Relaxed structures from a DFT study of Si on P's site at the P core of the perfect 60° dislocation in InP (F-43m)

They can include metastable forms and reference structures, such as a clean host or a free molecule. Learned potentials proposed many of the starting structures, and made any amorphous part.

The defect in the dipole's cell (In288P287Si, charge +1), relaxed in r2SCAN:
576
Lattice="19.6787 -20.5315 -0.9592 23.5939 20.5315 0.4259 0 0 16.707" pbc="T T T"
P 25.756 -0.47 -0.325
In 19.065 -2.972 -0.054
P 16.721 -3.872 0.045
P 23.932 -3.846 -0.048
In 26.343 -2.987 -0.043
P 21.712 -7.255 0.124
P 29.089 -7.181 0.15
In 24.117 -6.407 0.1
P 31.574 -3.562 0.103
In 12.019 -3.092 0.058
P 21.517 -17.532 0.209
In 23.97 -16.649 0.211
P 24.137 -14.085 0.228
In 26.58 -13.246 0.248
P 26.642 -10.662 0.203
In 21.779 -9.816 0.201
In 29.075 -9.791 0.234
In 16.911 -6.417 0.195
In 31.516 -6.217 0.203
In 16.812 -16.692 0.265
P 16.957 -14.14 0.33
In 19.347 -13.243 0.259
P 19.381 -10.686 0.253
In 14.638 -9.891 0.391
P 14.576 -7.367 0.398
In 34.204 -2.889 0.413
P 12.249 -10.726 0.528
In 9.826 -6.59 0.613
P 42.141 -0.469 0.583
In 37.475 0.433 0.617
P 7.414 -7.323 0.743
P 9.795 -4.086 0.743
P 35.002 -0.414 0.696
P 38.004 2.953 0.766
In 5.358 -2.927 0.92
In 33.448 4.06 0.939
In 35.859 7.29 0.884
P 33.441 6.566 0.997
P 6.099 -0.438 1.119
In 1.314 0.467 1.111
P 31.089 3.181 1.067
In 31.018 10.688 1.094
In 8.63 0.424 1.185
P 9.236 2.931 1.205
In 28.662 7.353 1.173
P 28.621 9.879 1.2
P 11.774 6.312 1.293
P 26.313 6.425 1.306
In 14.201 7.24 1.345
P 14.21 9.848 1.273
P 21.487 9.818 1.346
In 16.65 10.686 1.336
In 23.885 10.695 1.307
P 16.726 13.267 1.334
P 23.95 13.252 1.342
In 26.343 14.154 1.29
In 11.808 3.698 1.356
In 26.448 3.881 1.363
P 19.119 6.399 1.397
In 21.524 7.257 1.378
In 19.174 14.098 1.369
P 19.401 16.659 1.435
P 26.545 16.706 1.387
In 21.859 17.545 1.437
P 14.86 -0.505 1.528
P 16.863 2.978 1.48
P 24.107 2.962 1.48
In 19.276 3.836 1.494
In 17.238 0.425 1.646
P 29.314 -0.418 1.728
In 24.529 0.431 1.731
P 22.165 -0.459 1.751
In 22.666 -2.986 2.016
In 31.419 0.858 2.026
P 20.283 -3.847 2.052
P 27.677 -3.8 2.082
In 15.444 -3.001 2.072
In 30.118 -2.891 2.13
P 25.374 -7.242 2.201
In 20.489 -6.399 2.206
In 27.795 -6.377 2.222
P 17.942 -17.578 2.344
In 20.357 -16.66 2.304
P 20.527 -14.102 2.342
In 22.941 -13.23 2.318
P 22.993 -10.665 2.291
P 30.276 -10.704 2.339
In 18.193 -9.821 2.344
In 25.413 -9.816 2.286
P 18.111 -7.272 2.285
P 32.73 -7.151 2.316
P 13.119 -3.89 2.285
In 15.812 -13.255 2.429
In 13.334 -6.424 2.427
P 15.822 -10.719 2.465
In 35.203 -6.382 2.46
P 35.392 -3.805 2.509
In 11.049 -9.896 2.62
In 37.911 -2.992 2.569
P 11.006 -7.383 2.686
P 38.57 -0.487 2.698
In 41.023 0.425 2.68
In 34.046 0.681 2.823
In 6.287 -6.441 2.854
In 8.788 -3.171 2.892
In 36.95 3.916 2.867
P 6.387 -3.902 2.98
P 34.557 3.161 3.005
P 37.015 6.441 2.958
In 32.261 7.379 3.099
P 2.478 -0.429 3.179
In 4.953 0.461 3.211
P 5.49 2.995 3.249
In 29.916 4.05 3.168
P 29.87 6.559 3.248
P 32.22 9.893 3.166
P 9.562 -0.729 3.277
In 7.994 3.805 3.298
P 8.108 6.388 3.298
In 27.447 10.727 3.301
In 13.005 10.759 3.348
P 15.457 6.391 3.448
In 10.563 7.216 3.372
In 25.115 7.283 3.399
P 17.864 9.821 3.429
P 25.07 9.833 3.387
In 20.286 10.672 3.436
P 27.484 13.266 3.362
In 22.782 14.114 3.439
P 13.146 2.874 3.45
P 27.645 3.014 3.457
In 15.566 3.81 3.539
P 22.737 6.398 3.469
In 17.883 7.248 3.476
P 20.365 13.236 3.454
P 23.014 16.67 3.514
In 25.434 17.591 3.488
In 13.599 0.304 3.567
P 20.516 2.972 3.601
In 22.898 3.844 3.557
P 18.517 -0.445 3.779
In 20.901 0.427 3.794
In 28.074 0.504 3.778
P 25.756 -0.467 3.854
P 23.932 -3.843 4.128
In 19.023 -2.968 4.1
In 26.343 -2.984 4.134
P 16.672 -3.866 4.181
P 21.712 -7.252 4.3
P 29.089 -7.184 4.328
In 24.117 -6.403 4.275
P 31.573 -3.564 4.279
P 21.525 -17.535 4.383
In 16.811 -16.692 4.439
In 23.981 -16.662 4.382
P 24.142 -14.094 4.404
In 26.587 -13.262 4.426
In 19.346 -13.239 4.432
P 19.383 -10.682 4.427
P 26.645 -10.674 4.381
In 21.779 -9.812 4.375
In 29.075 -9.795 4.416
In 16.892 -6.409 4.36
In 31.516 -6.219 4.381
P 11.443 -0.653 4.443
P 16.959 -14.141 4.503
In 14.615 -9.834 4.533
P 14.529 -7.297 4.504
In 12.079 -3.115 4.504
In 34.2 -2.89 4.589
P 12.24 -10.703 4.694
In 9.819 -6.608 4.801
P 42.163 -0.471 4.754
In 37.468 0.434 4.788
P 7.408 -7.328 4.928
P 34.997 -0.414 4.87
P 38.004 2.953 4.941
P 9.812 -4.117 4.958
In 5.367 -2.936 5.094
In 33.45 4.068 5.114
In 35.858 7.31 5.055
P 31.092 3.185 5.243
P 33.443 6.575 5.171
P 6.074 -0.453 5.309
In 1.349 0.461 5.276
In 28.66 7.353 5.35
In 31.016 10.686 5.272
In 8.603 0.391 5.356
P 9.227 2.904 5.391
P 14.209 9.837 5.45
P 28.62 9.878 5.377
In 11.8 3.633 5.511
In 26.445 3.88 5.54
P 11.776 6.271 5.465
P 26.311 6.424 5.483
In 14.192 7.225 5.521
P 21.488 9.817 5.523
In 16.647 10.68 5.512
In 23.886 10.694 5.483
P 16.726 13.262 5.51
P 23.954 13.251 5.518
In 19.174 14.095 5.546
In 26.348 14.152 5.465
P 19.118 6.398 5.574
In 21.523 7.256 5.554
P 19.407 16.657 5.611
P 26.554 16.702 5.561
In 21.867 17.544 5.611
P 14.931 -0.529 5.744
P 16.86 2.969 5.654
P 24.104 2.961 5.658
In 19.268 3.836 5.67
In 17.278 0.422 5.847
P 22.143 -0.458 5.921
P 29.319 -0.416 5.903
In 24.512 0.429 5.904
P 20.262 -3.843 6.208
In 22.649 -2.985 6.183
In 31.421 0.863 6.204
P 27.678 -3.798 6.257
In 15.502 -3.007 6.277
In 30.119 -2.889 6.306
P 18.1 -7.268 6.447
P 25.374 -7.24 6.374
In 20.48 -6.396 6.374
In 27.795 -6.374 6.397
P 17.943 -17.582 6.514
In 20.356 -16.657 6.47
P 20.526 -14.1 6.512
In 22.939 -13.227 6.485
P 22.993 -10.663 6.463
P 30.276 -10.724 6.516
In 18.187 -9.819 6.513
In 25.413 -9.813 6.456
P 32.727 -7.159 6.492
In 15.808 -13.242 6.589
P 15.808 -10.703 6.602
In 13.363 -6.504 6.63
In 35.2 -6.387 6.635
P 13.221 -3.984 6.591
P 35.388 -3.809 6.683
In 37.905 -2.994 6.739
In 11.047 -9.908 6.803
In 41.014 0.424 6.836
P 11.009 -7.398 6.872
P 38.563 -0.489 6.866
In 6.284 -6.443 7.038
In 34.049 0.683 7
In 36.951 3.92 7.039
In 8.779 -3.171 7.086
P 37.014 6.447 7.126
P 6.38 -3.906 7.167
P 34.558 3.164 7.179
In 29.916 4.049 7.344
In 32.26 7.374 7.276
P 32.218 9.887 7.344
P 2.478 -0.43 7.366
In 4.96 0.454 7.404
P 5.486 2.989 7.433
P 29.869 6.557 7.424
P 9.539 -0.732 7.509
In 7.994 3.778 7.481
P 8.109 6.367 7.481
In 10.569 7.187 7.543
In 13.002 10.749 7.524
In 27.445 10.725 7.479
P 27.481 13.263 7.542
P 13.14 2.853 7.624
P 27.645 3.013 7.633
P 15.452 6.378 7.625
P 22.734 6.396 7.646
In 25.113 7.281 7.575
P 17.862 9.815 7.605
P 25.067 9.831 7.564
In 20.283 10.669 7.612
P 20.365 13.234 7.63
In 22.782 14.113 7.615
In 13.571 0.282 7.719
In 15.559 3.795 7.713
In 22.893 3.843 7.734
In 17.877 7.241 7.653
P 23.019 16.669 7.691
In 25.443 17.589 7.664
P 20.511 2.97 7.778
P 18.525 -0.452 7.984
P 25.754 -0.468 8.023
In 20.905 0.428 7.983
In 28.073 0.502 7.95
P 23.927 -3.844 8.294
In 19.052 -2.973 8.286
In 26.339 -2.986 8.306
In 24.113 -6.404 8.447
P 16.708 -3.877 8.383
In 23.965 -16.642 8.548
In 21.777 -9.814 8.547
P 21.708 -7.253 8.468
P 29.089 -7.184 8.502
In 16.909 -6.421 8.543
P 31.574 -3.564 8.456
P 21.513 -17.531 8.554
In 16.812 -16.694 8.608
P 24.134 -14.08 8.575
In 19.346 -13.242 8.605
In 26.579 -13.248 8.589
P 19.379 -10.685 8.596
P 26.642 -10.664 8.553
In 29.076 -9.796 8.585
In 31.515 -6.219 8.556
P 11.439 -0.676 8.635
P 16.957 -14.142 8.663
In 14.633 -9.889 8.711
P 14.567 -7.362 8.688
In 12.066 -3.135 8.706
In 34.202 -2.89 8.765
P 12.245 -10.721 8.87
P 42.126 -0.47 8.921
In 9.822 -6.622 8.985
P 35.003 -0.415 9.045
In 37.475 0.434 8.964
P 7.409 -7.336 9.108
P 38.004 2.953 9.113
P 9.801 -4.129 9.153
In 35.858 7.294 9.232
In 5.367 -2.934 9.28
In 33.448 4.061 9.29
P 33.441 6.566 9.347
In 1.292 0.472 9.425
P 31.091 3.178 9.418
P 6.084 -0.454 9.515
In 28.66 7.35 9.526
In 31.015 10.678 9.45
In 8.651 0.363 9.621
P 9.226 2.887 9.594
P 11.776 6.247 9.647
P 14.206 9.828 9.626
P 28.618 9.874 9.555
In 26.343 14.148 9.643
In 11.797 3.6 9.691
In 26.446 3.879 9.715
P 26.311 6.423 9.659
In 14.188 7.214 9.697
In 21.516 7.25 9.731
P 21.483 9.811 9.699
In 16.643 10.674 9.688
In 23.881 10.691 9.659
P 23.95 13.248 9.696
P 16.722 13.257 9.686
In 19.168 14.091 9.719
P 26.554 16.699 9.742
P 16.846 2.952 9.834
P 24.106 2.961 9.833
In 19.258 3.823 9.849
P 19.111 6.387 9.751
P 19.394 16.654 9.783
In 21.849 17.542 9.777
P 14.87 -0.548 9.97
In 17.239 0.399 10.035
P 22.164 -0.461 10.095
P 29.314 -0.419 10.077
In 24.527 0.43 10.079
P 20.286 -3.85 10.39
P 27.674 -3.8 10.431
In 22.668 -2.988 10.362
In 31.421 0.854 10.376
P 25.37 -7.24 10.549
In 15.522 -3.012 10.466
In 30.116 -2.892 10.481
In 20.353 -16.66 10.65
P 22.988 -10.662 10.641
In 25.409 -9.813 10.632
P 18.115 -7.281 10.628
In 20.492 -6.402 10.553
In 27.792 -6.376 10.571
P 17.938 -17.576 10.692
P 20.522 -14.101 10.691
In 22.936 -13.227 10.666
P 30.275 -10.716 10.687
In 18.195 -9.83 10.691
P 32.728 -7.157 10.667
P 13.264 -4.065 10.725
In 15.816 -13.273 10.766
P 15.826 -10.74 10.78
In 13.379 -6.583 10.793
In 35.201 -6.385 10.811
P 35.389 -3.808 10.861
In 37.908 -2.993 10.919
In 11.048 -9.935 10.979
P 11.01 -7.426 11.05
P 38.566 -0.487 11.047
In 41.018 0.428 11.024
In 6.283 -6.453 11.215
In 34.048 0.678 11.174
In 36.951 3.911 11.216
P 6.385 -3.914 11.348
In 8.795 -3.21 11.302
P 37.015 6.437 11.304
P 34.557 3.158 11.356
P 2.392 -0.426 11.516
In 4.827 0.494 11.503
In 29.915 4.041 11.52
In 32.257 7.361 11.452
P 32.215 9.873 11.52
P 5.464 3.006 11.594
In 7.972 3.822 11.645
P 8.097 6.399 11.646
P 29.866 6.549 11.6
In 10.562 7.199 11.707
P 25.065 9.829 11.74
In 27.442 10.722 11.655
In 13.002 10.753 11.697
P 27.478 13.261 11.719
P 13.121 2.819 11.834
P 27.643 3.009 11.809
P 15.444 6.365 11.803
P 22.734 6.397 11.821
In 17.871 7.232 11.83
In 25.113 7.28 11.751
P 17.856 9.808 11.781
In 20.277 10.664 11.788
P 20.355 13.228 11.805
In 22.77 14.108 11.788
In 25.402 17.586 11.821
P 9.56 -0.784 11.861
In 15.554 3.781 11.898
In 22.897 3.844 11.909
P 22.989 16.665 11.86
P 20.517 2.969 11.952
P 18.555 -0.456 12.142
In 13.675 0.288 12.057
In 20.927 0.429 12.15
In 28.075 0.499 12.129
P 25.757 -0.47 12.203
P 23.931 -3.845 12.478
In 19.073 -2.974 12.463
In 26.343 -2.987 12.486
In 24.116 -6.406 12.627
P 16.736 -3.89 12.555
P 31.572 -3.564 12.631
P 21.513 -17.532 12.736
In 23.965 -16.652 12.731
P 26.639 -10.661 12.73
In 21.777 -9.815 12.729
P 21.71 -7.254 12.652
P 29.087 -7.182 12.678
In 16.918 -6.435 12.719
In 31.515 -6.218 12.731
In 16.811 -16.693 12.793
P 24.134 -14.085 12.755
In 19.345 -13.244 12.786
In 26.576 -13.245 12.772
P 19.379 -10.686 12.781
In 29.074 -9.793 12.76
P 16.955 -14.141 12.855
In 14.645 -9.931 12.882
P 14.591 -7.413 12.853
In 12.134 -3.426 12.874
In 34.202 -2.89 12.942
P 11.536 -0.92 12.92
P 12.246 -10.732 13.052
P 42.138 -0.469 13.11
In 37.473 0.433 13.144
In 9.814 -6.686 13.171
P 35 -0.415 13.224
P 7.394 -7.362 13.284
P 38.003 2.952 13.294
P 9.797 -4.197 13.353
In 5.305 -2.939 13.42
In 35.857 7.284 13.41
In 33.448 4.056 13.467
P 33.439 6.561 13.525
P 5.873 -0.421 13.612
In 1.312 0.469 13.634
P 31.09 3.176 13.596
In 31.007 10.655 13.625
In 8.294 0.451 13.685
P 9.171 2.9 13.739
In 28.655 7.34 13.702
P 28.608 9.863 13.731
P 11.764 6.272 13.816
P 26.306 6.418 13.836
P 14.205 9.834 13.801
In 23.881 10.691 13.835
In 26.33 14.147 13.814
In 11.768 3.638 13.873
In 26.445 3.875 13.892
P 19.118 6.398 13.927
In 14.188 7.222 13.872
In 21.523 7.255 13.907
P 21.483 9.815 13.875
In 16.644 10.678 13.864
P 23.94 13.247 13.869
P 16.723 13.26 13.862
In 19.17 14.094 13.898
P 26.505 16.699 13.902
P 16.866 2.963 14.011
P 24.104 2.958 14.009
In 19.274 3.836 14.022
P 19.398 16.656 13.964
In 21.855 17.544 13.963
P 14.987 -0.525 14.187
In 17.33 0.42 14.206
P 22.16 -0.461 14.277
P 29.316 -0.419 14.256
In 24.525 0.427 14.258
In 22.666 -2.988 14.544
P 20.284 -3.848 14.579
P 27.677 -3.8 14.611
In 15.551 -3.021 14.628
In 31.421 0.854 14.559
P 25.372 -7.24 14.729
In 20.49 -6.401 14.735
In 27.794 -6.376 14.75
In 30.118 -2.892 14.659
In 20.355 -16.66 14.833
In 22.938 -13.229 14.845
P 22.99 -10.664 14.82
In 25.41 -9.813 14.812
P 18.111 -7.277 14.816
P 32.728 -7.153 14.844
P 17.94 -17.578 14.874
P 20.524 -14.101 14.871
P 30.275 -10.707 14.864
In 18.191 -9.827 14.875
P 13.36 -4.184 14.912
In 15.813 -13.258 14.957
P 15.816 -10.721 14.987
In 13.42 -6.677 14.977
In 35.202 -6.384 14.989
P 35.39 -3.807 15.038
In 37.908 -2.993 15.098
In 11.045 -9.946 15.163
P 11.024 -7.44 15.235
P 38.565 -0.487 15.226
In 41.017 0.426 15.206
Si 11.439 -0.871 15.321
In 6.257 -6.473 15.383
In 8.662 -3.202 15.416
In 34.05 0.679 15.355
In 36.951 3.913 15.397
P 6.285 -3.936 15.494
P 34.557 3.16 15.535
P 37.015 6.439 15.486
In 32.255 7.359 15.631
P 9.257 -0.707 15.704
P 2.437 -0.426 15.725
In 29.914 4.041 15.697
P 32.212 9.87 15.699
In 4.893 0.483 15.773
P 5.472 3.006 15.784
In 7.976 3.82 15.823
P 8.099 6.399 15.829
P 29.864 6.549 15.777
In 27.435 10.713 15.832
In 10.559 7.211 15.887
In 25.112 7.277 15.929
P 25.059 9.825 15.917
In 13.004 10.757 15.874
P 27.456 13.249 15.891
P 13.155 2.963 16.001
P 27.642 3.009 15.986
P 15.465 6.411 15.977
P 22.733 6.396 15.999
In 17.891 7.259 16.006
P 17.867 9.829 15.959
In 20.288 10.676 15.966
P 20.363 13.239 15.984
In 22.779 14.114 15.969
P 23.005 16.67 16.045
In 25.422 17.59 16.02
In 13.556 0.422 16.103
P 20.518 2.972 16.13
In 15.596 3.838 16.072
In 22.899 3.844 16.086
P 18.557 -0.451 16.34
In 20.93 0.432 16.339
In 28.074 0.499 16.307
